Simulation summary

formula	space group	system	theory	remark	result
4H-silicon carbide	-	W(Si) center, ground-state configuration in each charge state	r²SCAN	not checked against measurements	relaxation volume in charge state +2 with the Fermi level at the valence band maximum 5.7 Å³; ΔV_rel (q = +2, E_F = E_C) 6.5 Å³; gradient of formation energy against tensile biaxial strain, (001) plane, charge +2, p-type limit (E_F at VBM) -258 meV/%; strain sensitivity of the charged-state formation energy at the VBM, q = +2, uniaxial tensile stress along [100], signed per unit tensile strain -103 meV/%
wet chemical oxidation of the Si-Si bond in silicon (cluster model SiH2(OH)-SiH2F) by aqueous HO2⁻	-	extra explicit H2O: 3, etchant: 1 mol/L, reaction type: multistep oxidation	r²SCAN-D4/SMD//B3LYP-D4	this method missed its lab check	Gibbs free energy barrier at 25 °C (largest rise from the reactants or any preceding minimum) 9.4 kJ mol⁻¹; log10 of the per-bond transition state theory rate in s⁻¹ at 25 °C in 1 M etchant 11.1
amorphous In-Ga-Zn oxide (In:Ga:Zn = 4:1:1)	-	O atom (neighbours Zn at 1.92 Å (which has 4 O), In at 2.16 Å (6 O), In at 2.17 Å (6 O), In at 2.24 Å (5 O)), defect-free, quenched sample 4, 1 eV broadening, energy scale calibrated to ZnO's measured peak	LAK with a full core hole on r²SCAN geometries	not checked against measurements; a learned potential made the glass	peak absorption cross section at the oxygen K edge (1st peak out of 3) 0.99 Mb; peak absorption cross section at the oxygen K edge (2nd peak out of 3) 0.86 Mb; σ_peak (O K-edge XAS, peak 3 of 3) 0.87 Mb
an O vacancy with added 2 H near the interface of amorphous Al2O3 on amorphous InGaZn4O7	-	6.4 Å into the amorphous InGaZn4O7 from interface 1	TASK	one site in one model; one charge is only metastable; the glass itself may hold the carrier; the passivant doesn't stay bonded at the defect; a nearby site is lower; a lower state of another sort isn't counted; includes a wider rearrangement of the stack; the same calculation in HSE06 missed its lab check	+2/+1 CTL referenced to the VBM of amorphous InGaZn4O7 2.72 eV
amorphous SiBCN with 8 at.% H (Si28B24N54C8H10 model)	-	reaction Si-C + H2O → Si-OH + H-C of one molecule with one Si-C bond, pre-reaction complex at one 1.93 Å Si–C bond chosen for a low-energy transition state, attacked Si bonded to 3 N and 1 C, leaving C bonded to 2 B and 2 Si at 95°, 112° and 129° to that bond	r²SCAN+rVV10	the glass is a bond-switching model	Bader charge on the attacked Si atom 2.96 e; Bader effective charge of the departing C atom -2.48 e; Bader charge q of the O from the incoming molecule -1.36 e; Bader charge on the transferred H atom 0.62 e
amorphous In2O3	-	O atom (bonded to 3 In; 3.05 Å from the defect) at an O vacancy (charge 0; the missing O was bonded to 4 In; nearest metals In at 1.6 Å, In at 2.1 Å, In at 2.1 Å and In at 2.7 Å)	LAK on r²SCAN geometries	such values missed their lab check; a learned potential made the glass; it may ionize in a larger cell	¹⁷O quadrupole coupling constant (C_Q) 4.57 MHz
the gas-phase dissociative ionization e⁻ + InF(OH) → In(OH) + F⁺ + 2 e⁻	-	-	CCSD(T)//ωB97X-D3(BJ)	not checked against measurements	thermochemical threshold E_th(0 K) 20.12 eV
fluorinated α-Al2O3(0001), with 10.2 F per nm²	-	reaction Al* + CO(g) → Al(CO)* at a top Al atom (originally bonded to 3 F and 3 O), in a rebuilt form of the surface, 1.37 nm² cell	RPBE//r²SCAN+rVV10	not checked against measurements; the starting site has a lower form; the surface has many rebuilt forms, and lower ones may exist	ligand uptake energy (negative = exothermic) -0.40 eV
Pca2₁ HfO2 with 6.25% Al on cation sites, compensated by vacancies on 1.56% of O sites	-	(001)-oriented film at -3% biaxial strain, single Hf30Al2O63 special quasirandom structure	r²SCAN	not checked against measurements	ε_r^S (static, mean) 21.4; ε_⊥ (static, normal to the film plane, fixed strain) 25.4; orientationally averaged ε_∞ 4.65; low-frequency dielectric constant along [100], the long axis, at constant strain 18.2; constant-strain static dielectric constant, b-axis component 20.7; static relative permittivity ε_r along the polar c-axis at constant strain 25.4
amorphous In-Ga-Zn-O (In:Ga:Zn = 1:2:1)	-	In atom (with a share of the trapped electrons; neighbours O at 2.18, 2.22, 2.32 and 2.38 Å; nearest metal Zn at 2.67 Å; 1.62 Å from the defect) at an O vacancy holding one H (charge -1; as H on metal; the missing O was bonded to 3 Ga; nearest metals In at 1.6 Å, Zn at 1.7 Å, In at 2.6 Å, Ga at 2.7 Å and Zn at 3.9 Å)	HSE06 ΔSCF on r²SCAN geometries	not checked against measurements; a learned potential made the glass; metals trap two of the electrons, and in HSE06 such forms are almost never as stable as charge +1; without the cell's charged background, about 0.2 eV higher per unit of positive charge	E_B(In 3d) − ⟨E_B(In 3d, defect-free film)⟩ -0.35 eV
formation of cyclo[C(CHC)CHCHCHCH]* and H* from cyclo[C(CHCH)CHCHCHCH]* on the Ru(10-11) facet	-	-	optB88-vdW//rev-vdW-DF2	not checked against measurements	reaction energy at infinite separation of the adsorbed species -0.33 eV
zincblende GaN with 4.17% Nd cation substitution	-	no applied stress, one SQS realization with cell contents Ga46Nd2N48	HSE06 on r²SCAN+rVV10 geometries	not checked against measurements; 4f levels left out	VBO vs. wurtzite phase, anion-site alignment 0.00 eV; CBM relative to wurtzite CBM (aligned at the anions) -0.17 eV
amorphous form of Ga2O3	-	Ga atom (bonded to 5 O; 3.27 Å from the defect) at an O vacancy (charge +2; the missing O was bonded to 3 Ga; nearest metals Ga at 2.2 Å, Ga at 2.3 Å, Ga at 2.7 Å, Ga at 3.3 Å and Ga at 3.8 Å)	r²SCAN	not checked against measurements; a learned potential made the glass; without the cell's charged background, about 0.2 eV higher per unit of positive charge; with the core hole its sign may differ	initial-state Ga 1s core-level shift (CLS) from the mean Ga binding energy in the defect-free film -0.05 eV; initial-state Ga 1s core-level shift (CLS) from the same atom's binding energy in the pristine structure 0.15 eV
CuInP2S6-type monolayer of CuInP2Se6 at the transition state of uniform reversal with its dipole opposite to the polar form's	-	the polar form is taken with its dipole pointing up, in an applied vertical field D/ε0, positive upward, atoms held fixed	GGA-PBEsol	not checked against measurements	energy relative to its polar form at 2 V/nm 77.85 meV per 10-atom cell
monoclinic hafnium dioxide	P21/c, #14	Co(Hf) center, spin-polarized, total moment 3 μB at charge state +2 and 2 μB at charge state +1, not the lowest-energy structure but a metastable one at charge state +2	DD-r²SCAN	the same atoms are lower as another defect; the spin is unsure; such values missed their lab check	vertical PL energy, conduction band electron captured by the defect at q = +2 4.60 eV
diffusion of the interstitial N along the Σ3 (112)[1-10] symmetric tilt grain boundary in CsCl-type NiAl	-	-	r²SCAN	not checked against measurements	defect segregation energy with respect to bulk NiAl (negative = bound) -0.69 eV
gaseous CF3CHFCF3	-	name: 1,1,1,2,3,3,3-heptafluoropropane	binary-encounter-Bethe (BEB) theory on Hartree-Fock orbitals with an ωB97M-V threshold	its ionization threshold is unsure	total electron-impact ionization cross section at the peak 10.6 Å²
amorphous form of InGaZnO4	-	O atom (neighbours Ga at 1.85 Å (which has 4 O), Zn at 2.05 Å (4 O), Zn at 2.13 Å (5 O), In at 2.15 Å (5 O); 3.01 Å from the defect) at an O vacancy (charge 0; the missing O was bonded to 1 In, 1 Ga and 1 Zn; nearest metals Ga at 1.8 Å, In at 2.1 Å, Zn at 2.4 Å, Ga at 2.8 Å and Ga at 3.2 Å)	LAK ΔSCF on r²SCAN geometries	not checked against measurements; a learned potential made the glass; it may ionize in a larger cell	E_B(O 1s) − ⟨E_B(O 1s, defect-free film)⟩ 0.23 eV
surface-bound Al(CH3)2F on aluminum-terminated RuAl(100)	-	-	rev-vdW-DF2	this method missed its lab check	surface binding energy of the adsorbate, E_b (negative if bound) -1.90 eV; formation energy (reference phases: Al(s), CH4(g), HF(g), H2(g)) -2.00 eV
interstitial Ga atom in a-SiOₓ (x = 1.5)	-	+1 charge state, average over supercells	r²SCAN	the glass is a bond-switching model	net spin moment at the migration saddle point 0 μB; Ga nearest-neighbor distance at the top of the migration barrier 2.20 Å; strain energy of the amorphous host at the migration saddle point 0.58 eV
w-aluminum nitride	-	Ni(Al) center, Δμ_i = 0 for all elements, relative to the elemental phases	rev-vdW-DF2 with HSE06 band edges	not checked against measurements	ΔH_f (E_F = E_VBM + E_g/2) 5.28 eV; lowest-formation-energy charge state at midgap 0.00 e
gaseous RuF2(CO)2⁺	-	quartet, cation of: dicarbonyldifluororuthenium	PBE0-D3(BJ)//ωB97X-D3(BJ)	-	electronic energy of the S = 1/2 state relative to the S = 3/2 state 0.43 eV
In/Nb co-substituted Pca2₁ HfO2 (In on 3.12% of cation sites, Nb on 3.12% of cation sites)	-	no applied stress, one SQS realization with cell contents Hf30InNbO64	HSE	not checked against measurements	orientationally averaged ε_∞ 4.46
aqueous half-reaction [Ce(C2H4O2)(OH)(H2O)7]³⁺ + e⁻ ⇌ [Ce(C2H3O2)(H2O)7]²⁺ + H2O	-	ligand, in any protonation state: acetate	ωB97M-V/SMD//B3LYP-D4 with no outer waters and a literature proton hydration energy	this method missed its lab check; the method's mean absolute error on like measurements is 0.49 V	standard reduction potential on the SHE scale 2.50 V
α-cristobalite SiO2(101) with 4.9 single silanols per nm²	-	reaction O-H* + NbCl5 → O-NbCl4* + HCl (first ligand exchange), 1.63 nm² cell	transition-state theory on rev-vdW-DF2//r²SCAN+rVV10	r2SCAN+rVV10 missed its lab check on barriers	log10 of the gas-surface reaction rate per available site (s⁻¹) at a reactant partial pressure of 1 Torr and 100 °C 4.5; log10 of the gas-surface reaction rate per available site (s⁻¹) at a reactant partial pressure of 1 Torr and 200 °C 3.5; log10 of the gas-surface reaction rate per available site (s⁻¹) at a reactant partial pressure of 1 Torr and 300 °C 2.9; log10 of the gas-surface reaction rate per available site (s⁻¹) at a reactant partial pressure of 1 Torr and 400 °C 2.4; log10(k/s⁻¹) from the adsorbed state at 100 °C 5.8; log10(k/s⁻¹) from the adsorbed state at 200 °C 7.2
amorphous In-Ga-O (In:Ga = 2:1) containing one interstitial O2 molecule	-	at a site beside a void where it rests at charge 0 as a triplet O2 molecule, with O bonded to Ga at 2.33 Å, and O bonded to In at 2.41 Å	r²SCAN	a learned potential made the glass; not checked against measurements, and a related check on crystals missed; one site in one model; includes a lasting rearrangement of the glass	(2-/0) thermodynamic transition level below the conduction band edge 0.61 eV; (2-/-) thermodynamic transition level below the conduction band edge 0.33 eV
diamond cubic silicon	Fd-3m, #227	C(Si)–Zn(Si) center, overall spin moment 2 μB when the defect charge is 0, 1 μB when it is -1	r²SCAN	the spin is unsure; depends on the cell's size; such values missed their lab check	Franck–Condon energy E_FC in final charge state 0, from the ground-state geometry of initial charge state -1 0.06 eV; mean number of phonons emitted (Huang–Rhys factor) on relaxing in charge state 0 from the charge -1 geometry 3.0; effective phonon frequency ħΩ for charge state 0 in the 0/-1 configuration coordinate diagram 21 meV; effective phonon frequency ħΩ for charge state -1 in the 0/-1 configuration coordinate diagram 24 meV; emission FWHM at 0 K for hole capture in charge state -1 0.07 eV
H/Cu(110) (single adatom)	-	-	GGA-PBEsol	the same calculation in r2SCAN+rVV10 missed its lab check on barriers	ΔE_hop, easy direction 0.138 eV
interstitial O in amorphous Ga-Zn oxide (Ga:Zn = 2:1)	-	at a site where it rests at charge 0 as a peroxide ion, with O bonded to Ga at 1.89 Å, Zn at 2.10 Å, and O bonded to Ga at 1.95 Å, Zn at 2.16 Å, Zn at 2.22 Å	HSE	a learned potential made the glass; not checked against measurements, and a related check on crystals missed; one site in one model; includes a lasting rearrangement of the glass	(2-/0) thermodynamic transition level above the valence band edge 1.60 eV
clean (110) surface of molybdenum	-	N atom (bonded to H and 2 C, and to Mo of the surface) of intact adsorbed pyrrole, adsorption density 0.89 nm⁻²	r²SCAN on r²SCAN+rVV10 geometries	-	initial-state Bader charge of N (no core hole) -1.22 e; Bader charge of N with the core hole (hole charge included) -1.21 e; adsorbate's uptake of Bader electrons in response to core ionisation (overstates the charge transfer) 0.74
H-capped 4H-SiC(000-1)	-	neutral As atom on Si's site, cell area 0.98 nm²	r²SCAN+rVV10	a state is metallic, and so sensitive to the k-mesh; a structure isn't fully relaxed; charges from the smooth valence density	Bader charge of the As atom (in the second atomic layer) 1.36 e
a-Ga-Zn-O (cation ratio Ga:Zn = 5:1)	-	Ga atom (bonded to 5 O; 3.81 Å from the defect) at interstitial H (charge +1; as a hydroxyl; nearest metals Ga at 2.5 Å, Ga at 2.5 Å, Zn at 2.5 Å, Zn at 2.5 Å and Ga at 2.6 Å)	HSE06 on r²SCAN geometries	such values missed their lab check; a learned potential made the glass; includes a lasting rearrangement of the glass; the sign means little, as η is near 1	gallium-71 quadrupolar coupling C_Q -9.5 MHz